Simulation summary

InSb2Se4 [Cm], Cm order by MACE-MPA-0 (machine-learned potential) (remark: doubtful: it includes the strain energy of another functional's geometry) => energy relative to the C2/m order with 40% unlike pairs 5.134 meV/atom